Simulation summary

Crystal & Space group & System & Functional & Remark & Result \\
\hline
Ba$_{4}$Ti$_{3}$O$_{10}$ & Fmm2 & phosphorus substitutional on oxygen (site 2 of 4), 1/20 substitution & DFT-r2SCAN & - & total spin moment per cell 1 μB; largest local spin magnetic moment μ$_{spin}$ 0.718 μB \\
GdInO$_{3}$ & Pnma & neutral vacant gadolinium site, simulation box of 40 atoms & LC-ωPBE & doubtful & theoretical largest energy gap near the Fermi level 5.382 eV; theoretical energy gap between occupied and unoccupied states 5.382 eV; largest local spin magnetic moment μ$_{spin}$ 6.910 μB \\
CaCuAuSiSe4 & C2 & - & PET-OMat-S+D3(BJ) (machine-learned potential) & doubtful: the cell and its end members may not have kept one structure & energy relative to the composition-weighted average of CaAu$_{2}$SiSe$_{4}$ and CaCu$_{2}$SiSe$_{4}$ in their I222 forms 6.180 meV/atom \\
TiHg$_{2}$Cd & P4/mmm & - & DFT-r2SCAN & - & unit-cell parameter a 4.402 Å; lattice constant c 4.151 Å \\
In$_{4}$Ga$_{3}$PAs$_{6}$ & P1 & neutral vacant indium site (site 1 of 4), simulation box of 28 atoms & WC & doubtful & total spin moment per cell 0.458 μB; largest local spin magnetic moment μ$_{spin}$ 0.273 μB \\
CsBH$_{4}$ & - & (001) thin film, about 14 Å thick, orientation given in the ordered crystal's axes, with chlorine in place of the outermost hydrogen & DFT-HSE06 & - & theoretical electronic band gap 2.6 eV \\
MgCdSTe & Pmm2 & neutral vacant sulfur site, supercell size: 32 atoms, reference: pure elements & DFT-r2SCAN & - & E$_{form}$ 3.7 eV \\
Ni4Si & I4/m & (110) surface, 11.5 Å film & DFT-PBEsol & - & surface formation energy 2.8 J m-2 \\